Computed values

r2SCAN+rVV10 predicts that CoPtCuAl5 in P4mm has an average DOS within approximately ±0.2 eV of the Fermi level of 0.323 states/eV per atom, a spin polarization near the Fermi level of 10.81 % and a maximum site-projected spin moment of 0.866 μ_B.
PBEsol gives MgTaGe in P4/nmm (remark: without LO-TO splitting) a highest optical phonon frequency at Γ of 283 1/cm.